Calculated properties

Within r2SCAN, the interstitially N-doped Σ3 (111)[1-10] symmetric tilt GB in bcc Mo (0.17 nm² of boundary per N atom, tensile test along the boundary normal at T = 0 K, in-plane lattice constants held fixed, 30-site bicrystal, shortest in-plane dimension 4.5 Å, boundary separation 14 Å, zero strain at the length of the solute-free bicrystal) (remark: a rearranged structure's, as it gave way in part first, so it may depend much on the loading steps) is found to have a distance between the Mo-N neighbours that the load stretches most (at the highest stress) of 3.37 Å, a radius of the largest void, to the nearest nucleus (at the highest stress) of 2.2 Å and a largest lateral slip between neighbouring atoms (at the highest stress) of 0.7 Å.